*PF₂ → *PF + *F over Rh(211) by harmonic transition-state theory on optB88-vdW//rev-vdW-DF2 (remark: the same calculation in rev-vdW-DF2 missed its lab check on barriers) → log10 of the forward rate constant in s⁻¹ (200 °C) 7.6, log10 of the forward rate constant in s⁻¹ (300 °C) 8.5, log10 of the forward rate constant in s⁻¹ (400 °C) 9.2, log10 of the backward rate constant in s⁻¹ (300 °C, per site at unit coverages) 2.4
the reaction Ru(C2H5)Cp(CO)2* → Ru(CH3CH)Cp(CO)2* + H* on Ru(10-15) by harmonic transition-state theory on optB88-vdW//rev-vdW-DF2 (remark: the same calculation in rev-vdW-DF2 missed its lab check on barriers) → log10 of the forward rate constant in s⁻¹ (200 °C) 6.0, log10 of the forward rate constant in s⁻¹ (300 °C) 7.2, log10 of the forward rate constant in s⁻¹ (400 °C) 8.1, log10 of the backward rate constant in s⁻¹ (300 °C, per site at unit coverages) 0.5, log10 of the reaction probability per collision from the gas (300 °C) 0.0
TaF₅* + Al* -> TaF₄* + AlF* step on the Al-terminated Al₃Ta(110) slab by harmonic transition-state theory on RPBE//rev-vdW-DF2 → log10 of the forward rate constant in s⁻¹ (200 °C, per site at unit coverages) 7.6, log10 of the forward rate constant in s⁻¹ (300 °C, per site at unit coverages) 8.7, log10 of the forward rate constant in s⁻¹ (400 °C, per site at unit coverages) 9.4, log10 of the backward rate constant in s⁻¹ (300 °C, per site at unit coverages) 5.4
decomposition of chemisorbed or physisorbed CH₃C(O)CHC(CH₂)O to surface-bound CH₃CCHC(CH₂)O and O on Al/Co-terminated CoAl(110) by harmonic transition-state theory on rev-vdW-DF2 (remark: this method missed its lab check on barriers; the program warned about an electronic state) → log10 of the forward rate constant in s⁻¹ (200 °C) 5.6, log10 of the forward rate constant in s⁻¹ (300 °C) 6.9, log10 of the forward rate constant in s⁻¹ (400 °C) 7.9, log10 of the backward rate constant in s⁻¹ (300 °C, per site at unit coverages) 4.0